We ran PBEsol on Ag₃Au₅ in I4/mmm, tetragonal (+2% equibiaxial strain in (110), other strain components zero) and found that its mean nearest-neighbour (NN) spacing is 2.893 angstrom, its min. Au–1NN distance is 2.893 angstrom and its maximum distance from Au to its first-shell neighbors is 2.939 angstrom. When MoNbRu₂ in I4/mmm, tetragonal (applied [001]–[110] shear of +3.6%) is calculated with PBE, the mean nearest-neighbour (NN) spacing is 2.724 angstrom, the min. Mo–1NN distance is 2.723 angstrom and the maximum distance from Mo to its first-shell neighbors is 2.861 angstrom. When CuO in P42/mmc (on the lattice of AgO) is calculated with PBEsol, the mean nearest-neighbour (NN) spacing is 2.116 angstrom and the mean distance d_avg of the 4 nearest atoms from the Cu site is 2.116 angstrom. We ran PBE on PbSi₃Ge₄ in Amm2, orthorhombic (applied [001]–[010] shear of +4.5%) and found that its mean nearest-neighbour (NN) spacing is 2.455 angstrom, its min. Si–1NN distance is 2.382 angstrom and its maximum distance from Si to its first-shell neighbors is 2.578 angstrom. We ran PBE on TaRuIrCo in Pmmm, orthorhombic ([010] axis strained by +3.6%, remaining dimensions unchanged) and found that its mean nearest-neighbour (NN) spacing is 2.712 angstrom, its min. Co–1NN distance is 2.712 angstrom and its maximum distance from Co to its first-shell neighbors is 2.768 angstrom. We ran rVV10 on W₃MoS₈ in P-6m2, hexagonal (applied [0001]–[11-20] shear of +3.6%) and found that its mean nearest-neighbour (NN) spacing is 2.437 angstrom, its min. Mo–1NN distance is 2.433 angstrom and its maximum distance from Mo to its first-shell neighbors is 2.436 angstrom. When a 2D slab of ZnIn₂S₄ (under an in-plane biaxial strain of +1.2%) is calculated with PBE, the mean nearest-neighbour (NN) spacing is 2.450 angstrom, the out-of-plane distance between the outermost atoms is 9.537 angstrom, the min. Zn–1NN distance is 2.301 angstrom and the maximum distance from Zn to its first-shell neighbors is 2.301 angstrom. When TaWC2 in C2/m (+1.5% shear strain between [001] and [010]) is calculated with r²SCAN, the mean nearest-neighbour (NN) spacing is 2.155 angstrom, the min. C–1NN distance is 2.099 angstrom and the maximum distance from C to its first-shell neighbors is 2.314 angstrom. We ran PBE on La₃FeAl₂O₉ in P-3m1, trigonal (applied [1-100]–[11-20] shear of +3.6%) and found that its mean nearest-neighbour (NN) spacing is 2.048 angstrom, its min. Fe–1NN distance is 1.980 angstrom and its maximum distance from Fe to its first-shell neighbors is 2.013 angstrom. When TaTi₃Si₂Ge₂ in Pmmm, orthorhombic ([010] axis strained by +4.5%, remaining dimensions unchanged) is calculated with r²SCAN, the mean nearest-neighbour (NN) spacing is 2.603 angstrom, the min. Ta–1NN distance is 2.637 angstrom and the maximum distance from Ta to its first-shell neighbors is 3.030 angstrom. When WMoN2 in Pmm2 (+1% biaxial strain in the (010) plane, other dimensions held) is calculated with LDA, the mean nearest-neighbour (NN) spacing is 2.160 angstrom, the min. N–1NN distance is 2.147 angstrom and the maximum distance from N to its first-shell neighbors is 2.210 angstrom. When CuZn₃O₄ in P3m1, trigonal (lattice fixed to that of CdZn₃O₄) is calculated with PBE, the mean nearest-neighbour (NN) spacing is 2.043 angstrom and the mean distance d_avg of the 4 nearest atoms from the Cu site is 2.062 angstrom. We ran PBEsol on Hf₂Ta₃O₁₀ in C2/m, monoclinic (lattice fixed to that of Hf₂Zr₃O₁₀) and found that its mean nearest-neighbour (NN) spacing is 2.122 angstrom and its mean distance d_avg of the 8 nearest atoms from the Ta site is 2.181 angstrom. We ran r²SCAN on hexagonal close-packed Ru (+2.25% equibiaxial strain in (10-10), other strain components zero) and found that its mean nearest-neighbour (NN) spacing is 2.686 angstrom, its min. Ru–1NN distance is 2.686 angstrom and its maximum distance from Ru to its first-shell neighbors is 2.770 angstrom. We ran rev-vdW-DF2 on YbGePCl in R3m (on the lattice of YbGeAsCl) and found that its mean nearest-neighbour (NN) spacing is 2.647 angstrom and its mean distance d_avg of the 6 nearest atoms from the P site is 2.734 angstrom. We ran PBE on Nb₃W₄ in Cm, monoclinic (applied [010]–[001] shear of +1.5%) and found that its mean nearest-neighbour (NN) spacing is 2.759 angstrom, its min. Nb–1NN distance is 2.749 angstrom and its maximum distance from Nb to its first-shell neighbors is 3.279 angstrom. We ran PBEsol on Rb₂SnF₆ in P-3m1, trigonal (lattice fixed to that of Cs₂SnF₆) and found that its mean nearest-neighbour (NN) spacing is 2.244 angstrom and its mean distance d_avg of the 12 nearest atoms from the Rb site is 3.174 angstrom. We ran PBE on PdPt₂ in P-3m1, trigonal (lattice fixed to that of PdNi₂) and found that its mean nearest-neighbour (NN) spacing is 2.569 angstrom and its mean distance d_avg of the 12 nearest atoms from the Pt site is 2.617 angstrom. We ran PBE on Ba2ZrTiO6 in P4/mmm (+3% biaxial strain in the (100) plane, other dimensions held) and found that its mean nearest-neighbour (NN) spacing is 2.240 angstrom, its min. Ti–1NN distance is 2.029 angstrom and its maximum distance from Ti to its first-shell neighbors is 2.142 angstrom. When Y3GeN3O2 in Fmm2 (on the lattice of La3GeN3O2) is calculated with r²SCAN, the mean nearest-neighbour (NN) spacing is 2.063 angstrom and the avg. 1NN shell distance (Y site) is 2.698 angstrom. We ran r²SCAN on Mg₂Cd₆S₃Se₅ in Cm, monoclinic (+2% equibiaxial strain in (001), other strain components zero) and found that its mean nearest-neighbour (NN) spacing is 2.588 angstrom, its min. S–1NN distance is 2.474 angstrom and its maximum distance from S to its first-shell neighbors is 2.615 angstrom. When Ta₂VTiSi₄ in Pmm2, orthorhombic (applied [010]–[001] shear of +6.75%) is calculated with r²SCAN, the mean nearest-neighbour (NN) spacing is 2.539 angstrom, the min. V–1NN distance is 2.485 angstrom and the maximum distance from V to its first-shell neighbors is 3.061 angstrom. We ran r²SCAN on a sheet of HfWSe2Te2 and found that its mean nearest-neighbour (NN) spacing is 2.644 angstrom, its out-of-plane distance between the outermost atoms is 3.442 angstrom, its length of lattice vector a is 3.655 angstrom, its cell parameter along the b axis is 6.324 angstrom and its mean distance d_avg of the 6 nearest atoms from the W site is 2.676 angstrom. We ran PBE on In₅AlAs₆ in Immm, orthorhombic (lattice fixed to that of In₅AlSb₆) and found that its mean nearest-neighbour (NN) spacing is 2.966 angstrom and its avg. 1NN shell distance (As site) is 3.307 angstrom. When Pt₃Pd in Cmmm, orthorhombic ([100] axis strained by +1%, remaining dimensions unchanged) is calculated with PBEsol, the mean nearest-neighbour (NN) spacing is 2.755 angstrom, the min. Pd–1NN distance is 2.755 angstrom and the maximum distance from Pd to its first-shell neighbors is 2.797 angstrom. When PtNiGeSi in P2₁/m, monoclinic ([010] axis strained by +3%, remaining dimensions unchanged) is calculated with r²SCAN, the mean nearest-neighbour (NN) spacing is 2.383 angstrom, the min. Pt–1NN distance is 2.417 angstrom and the maximum distance from Pt to its first-shell neighbors is 2.949 angstrom. When WMoSe₄ in Pmma, orthorhombic (+1% equibiaxial strain in (001), other strain components zero) is calculated with PBE+D3(BJ), the mean nearest-neighbour (NN) spacing is 2.530 angstrom, the min. Mo–1NN distance is 2.533 angstrom and the maximum distance from Mo to its first-shell neighbors is 2.535 angstrom. When Co₄B₃ in C2/c, monoclinic ([001] axis strained by +1%, remaining dimensions unchanged) is calculated with PBE, the mean nearest-neighbour (NN) spacing is 1.971 angstrom, the min. Co–1NN distance is 2.012 angstrom and the maximum distance from Co to its first-shell neighbors is 2.232 angstrom. We ran PBEsol on SnSiO₄ in Cmmm, orthorhombic (lattice fixed to that of SnGeO₄) and found that its mean nearest-neighbour (NN) spacing is 1.895 angstrom and its mean distance d_avg of the 6 nearest atoms from the Si site is 1.883 angstrom. When PbTiO3 in Amm2 (on the lattice of PbZrO3) is calculated with PBE, the mean nearest-neighbour (NN) spacing is 1.972 angstrom and the mean distance d_avg of the 6 nearest atoms from the Ti site is 2.136 angstrom. When a 2D slab of SiP is calculated with PBEsol, the mean nearest-neighbour (NN) spacing is 2.263 angstrom, the out-of-plane distance between the outermost atoms is 4.731 angstrom, the length of lattice vector a is 3.538 angstrom, the cell parameter along the b axis is 20.25 angstrom and the mean distance d_avg of the 4 nearest atoms from the Si site is 2.289 angstrom. We ran PBEsol on Ru₄GeSn in P-6m2, hexagonal (lattice fixed to that of Pt₄GeSn) and found that its mean nearest-neighbour (NN) spacing is 2.581 angstrom and its avg. 1NN shell distance (Ru site) is 2.865 angstrom.